DFT results

r2SCAN+rVV10 run on triclinic BaB₂Te₂S₆ (P1̄) finished: electron density of states mass = 2.5 m_e, effective density of conduction states at 300 K = 1e+20 per cm³, distance to the next conduction band = 0.64 eV, hole mass = 1.8 m_e, hole density of states mass = 2.8 m_e, effective density of valence states at 300 K = 1.2e+20 per cm³
r2SCAN+rVV10 run on tetragonal barium tin telluride BaSnTe₂ (P4/mmm) finished: electron density of states mass = 0.37 m_e, effective density of conduction states at 300 K = 5.6e+18 per cm³, distance to the next conduction band = 0.02 eV, hole mass = 0.15 m_e, hole density of states mass = 0.24 m_e, effective density of valence states at 300 K = 3e+18 per cm³
r2SCAN+U run on cubic strontium iron osmium oxide Sr₂FeOsO₆ (Fm3̄m) finished: electron density of states mass = 2.5 m_e, effective density of conduction states at 300 K = 9.7e+19 per cm³, distance to the next conduction band of its spin = 0.12 eV, hole mass = 1.5 m_e, hole density of states mass = 2.9 m_e, effective density of valence states at 300 K = 1.2e+20 per cm³
r2SCAN+rVV10 run on monoclinic Tl₂SeS₄ (C2/m) finished: electron density of states mass = 0.55 m_e, effective density of conduction states at 300 K = 1e+19 per cm³, distance to the next conduction band = 0.39 eV, hole mass = 0.41 m_e, hole density of states mass = 1.1 m_e, effective density of valence states at 300 K = 3.1e+19 per cm³